First-principles data

We ran CCSD(T)//ωB97X-D3(BJ) on the gas-phase dissociative electron attachment e⁻ + TaCl4(NHMe) → TaCl3(NHMe)⁻ + Cl (remark: not checked against measurements; a ground state's spin is unsure) and found that its thermodynamic threshold (T = 0 K) is 2.49 eV.

We ran r2SCAN on RuSi (space group Pm-3m, no. 221) (sheared along [001] on the (110) plane with hydrostatic pressure held at 4 GPa, remaining stresses relaxed, stress and strain referenced to the hydrostatically compressed crystal) (remark: past the first instability in r2SCAN) and found that its d_min(Ru–Si) at peak stress (neighbor pairs of the unstrained lattice) is 2.38 Å, its length of the longest original Ru–Si bond at the stress maximum is 3.01 Å, its shortest interatomic distance d(Ru–Ru) at the highest stress for pairs that were neighbours before straining is 2.95 Å, its maximum Ru-Ru distance at maximum stress among pairs that are neighbors at zero strain is 3.01 Å, its shortest interatomic distance d(Si–Si) at the highest stress for pairs that were neighbours before straining is 2.95 Å and its maximum Si-Si distance at maximum stress among pairs that are neighbors at zero strain is 3.01 Å.

When the gas-phase ligand exchange SnCl2 + SiH(CH3)3 → SnHCl + SiCl(CH3)3 is calculated with transition-state theory with Eckart tunneling on PBE0-D3(BJ)//ωB97X-D3(BJ) (remark: not checked against measurements), the log₁₀ of the rate coefficient in cm³ molecule⁻¹ s⁻¹ at 100 °C in the high-pressure limit is -22.4, the log₁₀ of the rate coefficient in cm³ molecule⁻¹ s⁻¹ at 200 °C in the high-pressure limit is -20.8, the log₁₀ of the rate coefficient in cm³ molecule⁻¹ s⁻¹ at 300 °C in the high-pressure limit is -19.7 and the log₁₀ of the rate coefficient in cm³ molecule⁻¹ s⁻¹ at 400 °C in the high-pressure limit is -19.0.

We ran r2SCAN on an O atom (bonded to 1 In, 1 Ga and 1 Zn at 1.80 to 2.12 Å) in In-Ga-Zn oxide (amorphous, 1:1:2 metal atomic ratio) (no defects, quench #7) (remark: such values missed their lab check; a learned potential made the glass) and found that its ¹⁷O quadrupole coupling constant (C_Q) is 5.18 MHz and its η (EFG) is 0.43.

We ran RPBE//rev-vdW-DF2 on the reaction Ru(C2H5)Cp(CO)2* → Ru(C2H5)(CO)2* + (Cp)* on Ru(0001) precovered with 1.9 (Cp) per nm² (simulation cell of 1.59 nm² in the surface plane) (remark: DFT didn't follow the whole path) and found that its transition-state energy relative to the gas-phase reactant is 1.44 eV.

When the aqueous cleavage of the Si-N bond of Si(OSi(OH)3)(OH)2-NHSiH3 (a cluster model of nitride with silica on it) by water (helped by NH3) (3 further explicit waters, etchant at 1 mol/L, associative path) is calculated with PBE0-D3(BJ)/SMD//B3LYP-D4 (remark: this method missed its lab check; in ωB97M-V/SMD it lies below a neighboring minimum, so is no barrier from that side), the Gibbs energy ΔG of the Si–N bond-breaking transition state TS3 at 25 °C referenced to infinitely separated reactants is 18.4 kJ/mol.

When gaseous ZnMe(OEt) (name: ethoxo(methyl)zinc) is calculated with binary-encounter-Bethe (BEB) theory on G0W0 levels//ωB97X-D3(BJ) (remark: not checked against measurements), the total electron-impact ionization cross section at 70 eV is 13.6 Å², the total electron-impact ionization cross section at 100 eV is 13.6 Å², the total electron-impact ionization cross section at 200 eV is 11.5 Å², the total electron-impact ionization cross section at 500 eV is 7.26 Å² and the total electron-impact ionization cross section at 1000 eV is 4.57 Å².

When surface Ti–CH3CH(CH3)O bond scission, Ti(CH3CH(CH3)O)4* → Ti(CH3CH(CH3)O)3* + CH3CH(CH3)O*, on Si/Ti-terminated Ti5Si3(0001) is calculated with harmonic transition-state theory on r2SCAN+rVV10//rev-vdW-DF2 (remark: the same calculation in rev-vdW-DF2 missed its lab check on barriers; run without spin, with rev-vdW-DF2's change with spin added; the program warned about an electronic state), the base-10 logarithm of the forward reaction rate constant in s⁻¹ at 200 °C is 8.5, the base-10 logarithm of the forward reaction rate constant in s⁻¹ at 300 °C is 9.3, the base-10 logarithm of the forward reaction rate constant in s⁻¹ at 400 °C is 9.8, the lg(k_rev/s⁻¹) at 300 °C, site-normalised, unit coverages is -6.6 and the log10 γ at 300 °C, γ = reaction probability per gas-surface collision is 0.0.

When ZnTe (F-43m) with Sb on 6.25% of the Te sites (1.1×10²¹ cm⁻³) (periodic array of neutral dopants, at the undoped r2SCAN+rVV10 lattice, no spin-orbit coupling) is calculated with HSE06 on r2SCAN geometries (remark: this method missed its lab check; the mass is rough, as the band is strongly mixed), the optical effective mass of holes m*_opt is 0.513 mₑ and the Drude plasma frequency is 1.73 eV.

We ran r2SCAN on the La–Mg complex (La_Hf–Mg_Hf) in ordered Hf0.5Zr0.5O2 (space group Pc, no. 7) (-1 charge state, polar o-phase, Hf and Zr ordered on alternate (001) planes) (remark: such values missed their lab check) and found that its initial-state O 1s core-level binding energy shift relative to the pristine crystal for an atom 1.6 Å from the defect center is 2.11 eV, its initial-state O 1s core-level binding energy shift relative to the pristine crystal for an atom 2.2 Å from the defect center is -0.36 eV, its O 1s binding energy shift from the defect-free crystal in the initial-state approximation, for one atom 2.5 Å from the defect centre (lower value of 2 site types at this distance) is -0.49 eV, its initial-state ΔEB(O 1s) w.r.t. perfect crystal (one atom at r = 2.5 Å from defect center, higher-valued of 2 site types at this r) is -0.39 eV, its initial-state O 1s core-level binding energy shift relative to the pristine crystal for an atom 2.6 Å from the defect center is -0.59 eV and its initial-state O 1s core-level binding energy shift relative to the pristine crystal for an atom 2.7 Å from the defect center is -0.55 eV.

When Cu incorporated on the La sublattice (Cu_La) in hexagonal La2O3 (charge -2, atom: O with 3 La at 2.30 to 2.33 Å, 2.5 Å from the defect) is calculated with r2SCAN, the net Bader charge on O in the ground state is -1.34 e and the change in O Bader charge relative to the perfect crystal is 0.03 e.

When gaseous B(OMe)2 (name: dimethoxoboron) is calculated with binary-encounter-Bethe (BEB) theory on G0W0 levels//ωB97X-D3(BJ) (remark: not checked against measurements), the total electron-impact ionization cross section at 70 eV is 11.1 Å², the total electron-impact ionization cross section at 100 eV is 11.1 Å², the total electron-impact ionization cross section at 200 eV is 9.06 Å², the total electron-impact ionization cross section at 500 eV is 5.46 Å² and the total electron-impact ionization cross section at 1000 eV is 3.34 Å².

When an O atom (neighbours Ga at 1.76 Å (which has 4 O), Ga at 1.78 Å (4 O)) in non-crystalline Ga2O3 (non-defective cell, melt-quench realization 5, spectrum broadened by 1 eV, photon energies calibrated using the experimental ZnO peak) is calculated with r2SCAN with a full core hole (remark: such values missed their lab check; a learned potential made the glass), the rising-edge energy at 0.25 Mb in the O K-edge absorption spectrum is 531.68 eV, the O K-edge XAS centroid (528–548 eV) is 538.41 eV, the energy of the 1st of 2 peaks in the oxygen K-edge X-ray absorption spectrum is 535.5 eV and the O K-edge XAS peak position (peak 2 of 2) is 541.9 eV.

When an ordered monolayer of the carboxylic acid C13H23F3O2 (R-COOH → RCOO* + ½ H2, R = 12,12,12-trifluorododecyl) on pristine (100) facet of Cu is calculated with rev-vdW-DF2 (remark: not checked against measurements; a small difference, which magnifies errors), the reaction energy ΔEr per molecule inserted into the monolayer (from 3.16 to 3.94 molecules/nm², negative if downhill) is -2.0 eV and the reaction energy ΔEr per molecule inserted into the monolayer (from 3.94 to 4.51 molecules/nm², negative if downhill) is -1.6 eV.

When a Si atom (bonded to 2 Si at 2.36 to 2.50 Å and 1 Ge at 2.40 Å; 2.0 Å from the defect's centre; 3.5 Å into the Si0.5Ge0.5 from the interface) at a Si vacancy (charge 0; 4.9 Å into the Si0.5Ge0.5 from the interface) in a stack of commensurately grown Si0.5Ge0.5 on the (001) surface of silicon is calculated with PBEsol ΔSCF on HSE06 geometries (remark: atoms' shifts narrowly missed their lab check; one small model of the interface; the frozen core made Si's shifts 12% too large in test molecules), the Si 2p CLS vs. the mean BE in the defect-free Si0.5Ge0.5 interior is 0.02 eV, the initial-state term of the Si 2p XPS chemical shift, measured from the mean peak position within the Si0.5Ge0.5 layer of the defect-free model is 0.39 eV and the core-hole relaxation part of the Si 2p chemical shift with respect to the mean line inside the defect-free Si0.5Ge0.5 is -0.37 eV.

We ran DD-PBE0 on HSE06 geometries on B on Si's site next to Be on Si's site in 4H-SiC (space group P63mc) (4H polytype, charge 0, spin 1/2, on the hexagonal site of Si and the hexagonal site of Si, about C1 symmetry, nucleus: B with 4 C at 1.60 to 1.91 Å, part of the defect, 3.54 Å from the atom with the most spin) (remark: the cell is far too small for this state) and found that its isotropic component of the boron-11 hyperfine interaction is -2.75 MHz, its axial part b of the boron-11 hyperfine tensor (where A∥ = a + 2b) is 0.51 MHz, its nuclear quadrupole coupling constant of ¹¹B is 1.75 MHz and its ∫(ρ↑ − ρ↓) dV over the atom's Voronoi cell is 0.003 electrons.